Calculated properties

- Ta2Pt4Ni3, (001) film, about 8 Å thick (on the ordered crystal's own axes): DFT-PBEsol near-Fermi-level density of states (DOS, window half-width ≈ 0.2 eV) 0.985 states/eV per atom